When an ordered monolayer of the thiol C12H26S (R-SH → RS* + H*, R = dodecyl, H* on a surface anion) on bare (110) surface of RuO2 is calculated with r2SCAN+rVV10 on rev-vdW-DF2 geometries (remark: this kind of calculation missed its lab check; r2SCAN+rVV10's magnetism here may be an artefact; at one density or more, a packing that reacted further is lower, so the layer may not last; at one density or more, without spin, though the layer may be magnetic), the SAM packing density with the lowest energy per adsorbate (2.55 vs 3.4 vs 5.1) is 2.55 molecules/nm².
We ran harmonic transition-state theory on optB88-vdW//rev-vdW-DF2 on the reaction I2* → 2 I* on Mo/Si-terminated tetragonal MoSi2(110) (remark: the same calculation in rev-vdW-DF2 missed its lab check on barriers; no saddle, as the path falls straight to the products; a reactant or product has no intact minimum) and found that its log10 of the backward rate constant in site⁻¹ s⁻¹ at 300 °C and unit coverages is -5.4.
We ran HSE06 on Ni on Al's site in wurtzite AlN (P63mc) (charge -1, spin 1, about Cs symmetry, nucleus: Ni with 4 N at 2.01 to 2.03 Å, part of the defect and with the most spin) and found that its N↑ − N↓ in the atom's Voronoi cell is 1.717 electrons, its s-projected spin magnetization within the atom's PAW sphere is 0.007 electrons, its integrated p spin density inside the atomic PAW sphere is 0.025 electrons and its atomic d spin population ρd (PAW sphere) is 1.621 electrons.
When AlH(N(CH3)2) adsorbed on Al-terminated D023-ZrAl3(110) is calculated with rev-vdW-DF2, the net QTAIM charge on the adsorbate is -0.51 e, the Δφ on adsorption at 1.47 nm² per adsorbate is -0.16 eV and the highest unscaled harmonic adsorbate frequency ω_max is 2978 1/cm.
When CH4 adsorbed on hydroxylated α-Al2O3(0001), with 5.1 terminal OH and 5.1 bridging OH per nm² (coverage 0.73 per nm², intact) is calculated with r2SCAN+rVV10, the closest-contact distance between adsorbate C and surface H atoms not bonded to each other is 2.38 Å and the largest change in C-H bond length on adsorption is 0.003 Å.
When one impact of a neutral 50 eV Ar atom on chlorinated HfO2(-111) (monoclinic) with 2.3 terminal Cl and 6.9 bridging Cl per square nanometre (incident along the normal, aimed at a point 0.1 Å from the middle of the widest gap between the top atoms, on a line that passes 0.14 Å from O 0.6 Å below the top and 1.89 Å from Hf 0.1 Å below the top, slab at 0 K, at the moment of the greatest force on the projectile) is calculated with RPBE on r2SCAN geometries (remark: not checked against measurements; one trajectory, not a mean), the E_pot relative to the resting slab plus the isolated projectile is 20.80 eV.
When the ligand transfer F* + AlCl(CH3)2 → CH3* + AlFCl(CH3), which hands CH3 to a top Y atom (originally bonded to 3 O and 3 F) on fluorinated Y2O3(111) surface of the bixbyite phase at a F coverage of 3.1 nm⁻² (1.94 nm² cell) is calculated with ωB97M-V//r2SCAN+rVV10 (remark: not checked against measurements; the ligand ends on another atom), the net reaction energy including product desorption, relative to the separated reactants is 0.89 eV.
When an O vacancy holding one H in amorphous In-Al-Zn oxide (In:Al:Zn = 3:1:2) is calculated with HISS (remark: a learned potential made the glass; not checked against measurements), the standard deviation among sites of the energy per H to fill the vacancy from gaseous H2, empty vacancy at q = 0, filled vacancy at q = +1, Fermi level at the conduction band edge is 0.64 eV and the standard deviation among sites of the energy per H to fill the vacancy from gaseous H2, empty vacancy at q = +2, filled vacancy at q = +1, Fermi level at the conduction band edge is 0.59 eV.
When the bound N–vacancy pair, with the vacancy on the Co site, in cobalt monosilicide (CoSi) (P213) (N next to 3 Si and 1 Co) is calculated with r2SCAN, the d_min(N-Si) is 1.74 Å, the d_min(N-Co) is 1.94 Å and the off-center displacement of N from the vacancy at the nearest ideal Co site is 1.09 Å.
When Cl on O's site in amorphous Ga-Zn oxide (Ga:Zn = 1:2) (mean over sites, Fermi level at the conduction band minimum, against ½Cl2 and ½O2) is calculated with HSE06 (remark: a learned potential made the glass; not checked against measurements; some of its traps are shallow in r2SCAN, and may ionise in a larger cell), the formation energy of the defect in the -1 charge state is 2.68 eV.
We ran HSE06 on the H–P complex (H_{i}–P_{Si}) in low quartz (silica) (net spin 0 μB at charge 0 and 1 μB at charge -1) (remark: one charge is never the lowest (negative U); from an extrapolated curve; such values missed their lab check) and found that its structural relaxation energy of the q = -1 state from the atomic positions of the q = 0 state is 3.18 eV.
When atomic phosphorus adsorbed on the (110) surface of molybdenum (Mo) (Im-3m) (unreconstructed, with the step along [1-11], on the vicinal (5 4 -1) surface with terraces 11.5 Å wide, one P per 8.1 Å of step, with P at the step, bonded to 2 Mo of the step's foot, 1 Mo of the terrace and 1 Mo of the step's edge) is calculated with r2SCAN+rVV10 on rescaled PBEsol geometries (remark: not checked against measurements), the ΔE vs. lowest-energy terrace site is -0.32 eV.
We ran r2SCAN+rVV10 on the etch step (*N)(*O)2SiF + HCl(g) → (*N)(*O)SiClF + *OH (HCl breaking the Si-O back bond) on amorphous Si2N2O with 1.7 NH2, 3.4 OH and 3.4 NH per nm² (at the Si that starts bonded to F at 1.59, O at 1.62, O at 1.62 and N at 1.70 Å, whose 1.62 Å bond breaks, 1.18 nm² cell) (remark: a proton is already shared or passed in the adsorbed state; one patch of a glass that a learned potential made; one site of one small amorphous model; the surface is metastable, as it has a lower form) and found that its ΔE_ZPE, adsorbed reactant to TS is -0.06 eV and its ZPE correction to the reactant adsorption energy is 0.14 eV.
We ran HSE06 on B on Si's site with added H near the interface of pseudomorphic Si0.75Ge0.25 on Si(001) (7.6 Å into the Si0.75Ge0.25 from interface 1) (remark: one site in one model; the passivant doesn't stay bonded at the defect) and found that its net spin magnetic moment in charge state -1 is 1 Bohr magnetons and its maximum Hirshfeld spin moment on a single atom (H), charge state -1 is 0.16 Bohr magnetons.
We ran r2SCAN+rVV10 on the band of the C-C stretch of CH bonded to two C and Rh (mixed with the bend of CH bonded to two C and Rh; the higher in wavenumber of 2 such; 2 modes per cell) at the reacting site before the step C5H5* + H* → CpH (earlier: CpH dissociates at a bond to H) on bare Rh(111) (1.0 nm² cell) (remark: such values missed their lab check in r2SCAN+rVV10) and found that its lowest harmonic frequency in the band is 1287 1/cm and its upper end of the band's harmonic frequency range is 1315 1/cm.
We ran r2SCAN on a Ga atom (neighbours O at 1.83, 1.85, 1.93, 1.99 and 2.18 Å; nearest metal Zn at 2.94 Å; 4.87 Å from the defect) at an O vacancy holding one H (charge 0; as H on metal; the missing O was bonded to 3 Ga; nearest metals Ga at 1.9 Å, Ga at 2.0 Å, Ga at 2.4 Å, Zn at 2.9 Å and Zn at 3.4 Å) in amorphous Ga-Zn oxide (Ga:Zn = 1:1) (remark: not checked against measurements; a learned potential made the glass; it may ionize in a larger cell; this method's Ga and In couplings were 30 to 70% too small in two measured radicals; the isotropic part lacks core polarization; this form is never the stable one in HSE06) and found that its isotropic ⁶⁹Ga hyperfine interaction A_iso is 90.6 MHz, its principal hyperfine parameter Aii(⁶⁹Ga), smallest by absolute value is 89.7 MHz, its principal ⁶⁹Ga HFCC (middle in magnitude) is 90.0 MHz and its principal value of A(⁶⁹Ga) with the largest magnitude is 92.0 MHz.
When a Zn atom (bonded to 4 O; 3.65 Å from the defect) at interstitial H (charge +1; as a hydroxyl; nearest metals Zn at 2.4 Å, Zn at 2.4 Å, Zn at 2.5 Å, Zn at 2.6 Å and Zn at 2.8 Å) in amorphous Ga-Zn oxide (Ga:Zn = 1:5) is calculated with r2SCAN (remark: not checked against measurements; a learned potential made the glass; includes a lasting rearrangement of the glass; without the cell's charged background, about 0.2 eV higher per unit of positive charge; with the core hole its sign may differ), the initial-state Zn 1s core-level shift (CLS) from the mean Zn binding energy in the defect-free film is 0.00 eV and the initial-state Zn 1s core-level binding energy shift relative to the same atom in the defect-free structure is 0.01 eV.
When the reaction Ru(dmpd)2* + O* → Ru(dmpd)* + CH3C(CH2)CHC(CH3)CH2O* on Ru(0001) (dmpd: 2,4-dimethylpentadienyl) is calculated with RPBE//rev-vdW-DF2 (remark: the path may rise further; only an estimate, as no saddle converged), the transition-state energy relative to the separately adsorbed reactants is 0.71 eV.
When Li on Zn's site next to a vacancy of O in wurtzite ZnO (P63mc) (charge 0, spin 1/2, about Cs symmetry, nucleus: O with 4 Zn at 1.95 to 1.99 Å, 1.95 Å from the atom with the most spin, mean of 2 alike) is calculated with HSE06 (remark: this charge is never the stable one), the integrated p spin density inside the atomic PAW sphere is 0.018 electrons.
When the reaction Rh(CO)2* → Rh(CO)* + CO* on Al/Rh-terminated RhAl(110) precovered with 11.9 Al per nm² (1.01 nm² cell) is calculated with r2SCAN+rVV10//rev-vdW-DF2 (remark: this method puts whole depositions too far uphill; the surface itself rearranges), the ΔEr (each adsorbed species calculated separately) is -0.69 eV.
We ran HISS on an O vacancy with added NH near the interface of SiO2 on relaxed Si0.25Ge0.75(001) (0.0 Å into the amorphous SiO2 from interface 1) (remark: one site in one model; one charge is only metastable; the passivant doesn't stay bonded at the defect; its rebonding leaves an atom further out short of a bond; the same calculation in HSE06 missed its lab check) and found that its Fermi level position above the Si0.25Ge0.75 VBM where the stable charge state changes between 0 and -1 is 3.20 eV and its Fermi level position above the Si0.25Ge0.75 VBM where the stable charge state changes between 0 and -2 is 1.99 eV.
When a C atom (in C9H21O3Ti; bonded to H, O and 2 C; one of 3 alike) of the adsorbed product of the step O-H* + Ti(OiPr)4 → O-Ti(OiPr)3* + iPrOH on Ge(100)-(2×1), with one OH and one H on each dimer, and every OH on the same side of the row (coverage 0.78 per nm²) is calculated with PBEsol ΔSCF on r2SCAN+rVV10 geometries (remark: not checked against measurements; the product may have lower forms), the core-level C 1s binding-energy shift (relative to C bonded to H, O and 2 C in gaseous Ti(OiPr)4) is -0.52 eV.
We ran r2SCAN on r2SCAN+rVV10 geometries on the reaction In-O + NH3 → In-NH2 + H-O of one molecule with one In-O bond in a-In2O3 (at one 2.21 Å bond picked for a low transition state, with the attacked In bonded to 5 O, and the leaving O to 4 In at angles of 86°, 94° and 146° to the bond) (remark: barely checked against measurements; a learned potential made the glass; other bonds change too; probably about 0.2 eV too low, to judge by coupled cluster on molecules; the search is unsure in glasses with a metal) and found that its barrier to reaction from the molecule's energetically most favourable state beside the bond is 0.32 eV.
We ran r2SCAN on fluorine at the coincidence-lattice interface of iridium (111) with the (0001) face of β-phase Si3N4 (most stable site, one solute atom per 1.60 nm², matched at 25:3 surface cells, rotated by 30°, Si3N4 strained by 3.2% and 3.2%) (remark: an idealized interface, with no sites tried inside the Si3N4) and found that its d_min(F-Ir) at the F solute is 2.27 Å.